Computed values

alpha-Al2O3 [R-3c], Hf_{Al}–Hf_{Al} complex, charge -2, atom: Hf with 6 O at 2.02 to 2.27 Å, part of the defect
functional: HSE06 ΔSCF on r²SCAN geometries
remark: such values missed their lab check, which had only other elements; the frozen core may make Hf's shifts 10 to 20% too large; less sure, as charge may have moved towards the hole
core-level Hf 4f binding-energy shift (relative to Hf on Al's site at charge +1): -4.71 eV

N on Si's site with added H near the interface of SiO2 on Si(001) (model 3), 3.9 Å into the Si from interface 1
functional: HISS
remark: one site in one model; not checked against measurements
passivation reaction energy (negative if exothermic) exchanging atoms with H2 molecules (Fermi level at mid-gap of Si): -1.07 eV

Ge, As_{Ge}–V_{Ge} complex, most favourable atomic arrangement for each defect charge
functional: hybrid DFT (HSE06)
remark: the spin is unsure
transition level above valence band (-1/-2): 0.44 eV
pressure coefficient of the transition level's height above the valence band (-1/-2): -3 meV/GPa
pressure coefficient of the transition level's depth below the conduction band (-1/-2): 53 meV/GPa

reaction Zr(MeCp)2(CH3)* → Zr(MeCp)2* + CH3* on Al-terminated D023-ZrAl3(110)
functional: RPBE//rev-vdW-DF2
activation barrier from the adsorbed reactant: 0.60 eV

TiO(CH3CH(CH3)O)3 adsorbed on N/Ti-terminated TiN(100)
functional: optB88-vdW//rev-vdW-DF2
remark: the same calculation in rev-vdW-DF2 missed its lab check
formation energy (against Ti(s), CH4(g), H2O(g) and H2(g)): -2.57 eV

*Ir(CH2CHCHCH2) + *O → *Ir(CH2CHCHCH) + *OH on Ir(100)
functional: RPBE//rev-vdW-DF2
remark: this method puts whole depositions too far uphill
reaction energy (each species adsorbed separately): -0.05 eV

F-terminated m-HfO2(-111) (18.3 F nm⁻²), reaction Hf* + 4 F* + 4 Sn(acac)2(g) → Hf vacancy + Hf(acac)4(g) + 4 SnF(acac)(g) at a top Hf atom (originally bonded to 6 F; already out on the surface, 6.3 Å from its lattice site), 1.31 nm² supercell with the surface rebuilt
functional: rev-vdW-DF2//r²SCAN+rVV10
remark: r2SCAN+rVV10 missed its lab check on which materials etch; the surface has many rebuilt forms, and lower ones may exist; the surface is metastable, as it has a lower form
overall reaction energy per atom removed: 1.32 eV

wurtzite ZnO [P63mc], interstitial Fe, charge +3, 5 unpaired electrons, no free-carrier scattering, averaged over directions
functional: r²SCAN + T-matrix and Boltzmann transport
remark: this method missed its lab check on dopants that give free carriers; the defect's scattering is probably a little low; leaves out scattering by the defect's spin or reorientation
threshold defect concentration (lowering the lattice thermal conductivity at 300 K by 10%): 4e+18 cm⁻³
threshold defect concentration (lowering the lattice thermal conductivity at 300 K by 50%): 6.3e+19 cm⁻³

Cu [Fm-3m], Mn_Cu–Si_Cu defect pair, 108-atom host supercell
functional: DFT (r2SCAN)
Mn-Si distance (in the most stable configuration found): 4.40 Å

beta-Ga2O3, C_{O}–Li_{i} complex, charge 0, spin 1/2, on the O site with 4 Ga at a mean 2.01 Å, about C1 symmetry, nucleus: Li with 3 O at 1.78 to 1.89 Å, 1 C at 2.17 Å and 2 Ga at 2.27 to 2.33 Å, part of the defect, 2.17 Å from the atom with the most spin
functional: PBEsol on HSE06 geometries
remark: this charge is never the stable one
isotropic ⁷Li hyperfine coupling a: -1.11 MHz
axial ⁷Li hyperfine coupling b (A∥ = a + 2b): 1.63 MHz
quadrupole coupling eQVzz/h of ⁷Li: -0.25 MHz
net spin on the atom (in its Voronoi cell): 0.003 electrons

reaction HfBr* + H* → Hf* + HBr* on Si-terminated HfSi(210) (axes b < c < a)
functional: harmonic transition-state theory on r²SCAN+rVV10//rev-vdW-DF2
remark: the same calculation in rev-vdW-DF2 missed its lab check on barriers; no saddle, and the path may rise further
log10 of the forward rate constant in s⁻¹ (200 °C, per site at unit coverages): -16.5
log10 of the forward rate constant in s⁻¹ (300 °C, per site at unit coverages): -11.1
log10 of the forward rate constant in s⁻¹ (400 °C, per site at unit coverages): -7.3
log10 of the backward rate constant in s⁻¹ (300 °C, per site at unit coverages): 11.7

SiMe3(NMe2) adsorbed on α-cristobalite SiO2(101) with 4.9 Cl per nm², molecular adsorbate, areal density 0.61 nm⁻²
functional: r²SCAN+rVV10
shortest nonbonded distance from adsorbate N to surface Cl: 3.20 Å

the fourth intermediate in the aqueous cleavage of the Si-N bond of Si(CH3)(NH2)2-NHSiH3 (a cluster model of SiCN) by two HF, 3 further explicit waters, etchant at 1 mol/L, its parts already together, associative path; at this point: adduct
functional: B3LYP-D4/C-PCM
Si-N distance (bond to the leaving group): 1.993 Å

a-InGaZnO (In:Ga:Zn = 3:2:1), O atom (neighbours Ga at 1.87 Å (which has 5 O), Zn at 2.02 Å (4 O), Zn at 2.03 Å (5 O), In at 2.20 Å (6 O)), pristine, quenched model 1, 1 eV broadening, energies calibrated against the measured ZnO peak
functional: r²SCAN with half a core hole
remark: such values missed their lab check; a learned potential made the glass
onset of the O K-edge absorption (where the cross-section reaches 0.25 Mb): 532.52 eV
centroid of the O K-edge absorption (over 528 to 548 eV): 539.12 eV
peak energy of the O K-edge absorption (1st of 2 peaks): 538.6 eV
peak energy of the O K-edge absorption (2nd of 2 peaks): 543.9 eV

rhombohedral Bi2Te3 [R-3m], point defect N_{i}
functional: DD-RSH-CAM
distance from the N atom to its nearest neighbour, Te (charge 0): 1.99 Å
distance from the N atom to its nearest neighbour, Te (charge -1): 2.06 Å

N_O point defect close to the interface of amorphous Al2O3 on amorphous InGaZn4O7, a-InGaZn4O7 side, 1.0 Å from interface 1, local coordination 1 Al + 2 Ga + 1 Zn
functional: HISS
remark: one site in one model; a metastable level in HSE06; a nearby site is lower; a lower state of another sort isn't counted; includes a wider rearrangement of the stack; not converged with the cell's size; an unsure charge correction; the same calculation in HSE06 missed its lab check
transition level above valence band of amorphous InGaZn4O7 (+5/+4): 1.45 eV

Ru(dmpd)2 adsorbed on Ru(10-15) precovered with 11.8 H per nm², 1.69 nm² cell, dmpd: 2,4-dimethylpentadienyl
functional: r²SCAN+rVV10//rev-vdW-DF2
remark: the same calculation in rev-vdW-DF2 missed its lab check on clean surfaces; an adsorbed state may be short-lived; it binds differently on the clean surface
change in adsorption energy from the clean surface (positive if weaker): 2.45 eV

the transition state of the gas-phase silylation Pt(acac)2 + SiHCl3 → Pt(SiCl3)(acac) + Hacac, singlet path, step 1 of 2; Hacac: acetylacetone (enol), acac: acetylacetonate
functional: ωB97X-D3(BJ)
Pt-O distance (bond that the reaction breaks): 1.98 Å
Pt-O Mayer bond order (bond that the reaction breaks): 0.93
H-Si distance (bond that the reaction breaks): 1.57 Å
H-Si Mayer bond order (bond that the reaction breaks): 0.77
Pt-Si distance (bond that the reaction forms): 2.49 Å
Pt-Si Mayer bond order (bond that the reaction forms): 0.48

an intermediate of the gas-phase ligand exchange IrH3F3 + SiH4 → IrH4F2 + SiH3F, quartet, whose only reacting bonds are the old Ir-F and the new Si-F
functional: ωB97X-D3(BJ)
remark: a species has a lower, rearranged form; a species is a high-lying quartet, not what would really form
entropy at 298 K and 1 bar relative to the separated reactants: -74.9 J/(mol K)

Cl-covered Ti(0001) (3.4 Cl atoms per nm² on the terrace), etch step *TiCl2 + *Cl → TiCl3(g) (the Ti is an adatom, and takes Cl from the terrace), in-plane supercell area: 1.19 nm2
functional: rev-vdW-DF2//r²SCAN+rVV10
remark: not checked against measurements; its electronic state is in doubt; r2SCAN+rVV10's magnetism here may be an artefact; the open-shell product is less sure
overall barrier (largest rise from any state to a later one, desorption included): 5.36 eV

ZnSe [F-43m], under [110] uniaxial tensile stress
functional: DFT (r2SCAN)
transverse strain (perpendicular to the load and to [001], at 30% tensile strain): 1.2 %
transverse strain (perpendicular to the load and to [001], at 32.5% tensile strain): 0.9 %
transverse strain (perpendicular to the load and to [001], at 35% tensile strain): 0.4 %

amorphous Al2O3 between Mo(110) electrodes, Al atom (bonded to 3 O at 1.82 to 1.86 Å and 3 Mo at 2.78 to 3.00 Å; 2.3 Å into the amorphous Al2O3 from the electrode's outer plane) in a stack
functional: LAK ΔSCF on r²SCAN geometries
remark: atoms' shifts narrowly missed their lab check; one small model of the interface; the stack has a lower, rebuilt form; the shift's zero is unsure by a few tenths of an eV; the frozen core made Al's shifts 12% off in test molecules
core-level Al 2p binding-energy shift (relative to the mean line 3 to 5.5 Å from the metal in the amorphous Al2O3): -1.27 eV

self-trapped holes (a peroxide at charge +2) in amorphous Ga-Zn oxide (Ga:Zn = 1:5), sites at the valence band top, averaged
functional: HSE06 (relaxed in HSE06)
remark: a learned potential made the glass; not checked against measurements, and a related check on crystals missed
transition level above valence band (+2/0): 0.72 eV
transition level above valence band (+2/+1): 1.09 eV
transition level above valence band (+1/0): 0.36 eV

InGaZnO4 (amorphous, low density, 5.53 g/cm³), O atom (neighbours Ga at 1.86 Å (which has 5 O), Zn at 2.08 Å (5 O), In at 2.25 Å (5 O); 3.36 Å from the defect) at an O vacancy with one H 3.2 Å away (charge -1; as H on metal; the missing O was bonded to 3 In and 1 Ga; the metals nearest to the vacant site are Zn at 1.4 Å, In at 1.8 Å, In at 2.3 Å, Ga at 3.0 Å and Ga at 3.5 Å)
functional: LAK on r²SCAN geometries
remark: such values missed their lab check; a learned potential made the glass; metals trap two of the electrons, and in HSE06 such forms are almost never as stable as charge +1; includes a lasting rearrangement of the glass
quadrupole coupling C_Q of ¹⁷O: 4.88 MHz
field-gradient asymmetry η: 0.80

hydroxylated monoclinic HfO2(-111), with 2.3 terminal OH and 2.3 bridging OH per nm², band of the O-H stretch of hydrogen-bonded OH bonded to two Hf (one mode per cell) at the reacting site before the step O-H* + RuCp2 → O-Ru(C5H5)* + CpH, 1.3 nm² cell
functional: DFT-PBEsol
remark: not checked against measurements; rough, from few k-points
infrared intensity (per cell, summed over both in-plane directions): 2400 km/mol

single Hf dopant replacing a host atom 5.2 Å under the Mo(111) surface
functional: r²SCAN+rVV10 on rescaled rev-vdW-DF2 geometries
remark: the same calculation in rev-vdW-DF2 missed its lab check on pure metals
substitution energy (Hf taken from solid Hf, Mo returned to solid Mo): -0.12 eV

arsenic diffusion in the Rh lattice
functional: DFT-PBEsol
remark: the same calculation in r2SCAN missed its lab check
activation energy including any defect formation: 3.12 eV

one H2 molecule on free-standing nanoporous graphene (a C10 unit of two fused rings removed, 8 edge atoms each passivated by one H)
functional: transition-state theory on r²SCAN+rVV10
remark: not checked against measurements; rough, by a factor of ten or more; no tunnelling
log10 of the rate of crossing the barrier through the sheet in s⁻¹ (per opening, from the gas at 1 bar, 25 °C): 5.7
log10 of the prefactor for crossing the barrier through the sheet in s⁻¹ (per opening, from the gas at 1 bar, 25 °C): 6.8
log10 of the rate of crossing the barrier through the sheet in s⁻¹ (per opening, from the gas at 1 bar, 400 °C): 7.0
log10 of the prefactor for crossing the barrier through the sheet in s⁻¹ (per opening, from the gas at 1 bar, 400 °C): 7.5

extra O atom at an interstitial site near the amorphous HfO2/amorphous Al2O3 interface, layer: amorphous HfO2, distance from interface 1: 3.1 Å, bonded atoms: 2 Hf + 1 O (charge +2), 3 Hf (charge -2)
functional: hybrid DFT (HSE06)
remark: one site in one model; a metastable level; includes a wider rearrangement of the stack; the defect moves or rebonds away from this site; not converged with the cell's size; this method missed its lab check
transition level above valence band of amorphous HfO2 (0/-1): 1.88 eV
transition level below conduction band of amorphous HfO2 (0/-1): 3.68 eV
transition level above valence band of amorphous Al2O3 (0/-1): 2.04 eV
transition level below conduction band of amorphous Al2O3 (0/-1): 3.39 eV
transition level above valence band of amorphous HfO2 (-1/-2): 1.12 eV
transition level below conduction band of amorphous HfO2 (-1/-2): 4.43 eV

non-crystalline Ga-Zn oxide of metal composition Ga:Zn = 1:2, Ga atom (bonded to 4 O; 2.39 Å from the defect) at interstitial H (charge -1; as a hydroxyl; nearest metals Ga at 2.4 Å, Ga at 2.5 Å, Zn at 2.8 Å, Ga at 2.8 Å and Zn at 3.3 Å)
functional: DFT (r2SCAN)
remark: such values missed their lab check; a learned potential made the glass; it may ionize in a larger cell; metals trap two of the electrons, and in HSE06 such forms are almost never as stable as charge +1; includes a lasting rearrangement of the glass
quadrupole coupling C_Q of ⁷¹Ga: -12.5 MHz
field-gradient asymmetry η: 0.70

O-site-doped In2O3 (Ia-3) with [H]/([H] + [O]) = 1.04% (4.8×10²⁰ cm⁻³), neutral dopants in a periodic supercell, undoped r2SCAN lattice parameters, without SOC
functional: LAK on r²SCAN geometries
remark: not checked against measurements
Fermi level above the conduction band edge: 0.748 eV

Si(110), with one H on each top Si atom, etch step (*Si)(*SiH)2SiH + Br2(g) → (*SiH)2SiHBr + *SiBr (Br2 breaking the Si-Si back bond), 1.25 nm² cell
functional: r²SCAN+rVV10
remark: its k-points omit Γ, so the gap may be too wide
highest occupied level of the slab (before the step, relative to vacuum): -5.31 eV
lowest unoccupied level of the slab (before the step, relative to vacuum): -3.23 eV
highest occupied level of the slab (after the step, with any gaseous product gone, relative to vacuum): -5.71 eV
lowest unoccupied level of the slab (after the step, with any gaseous product gone, relative to vacuum): -3.61 eV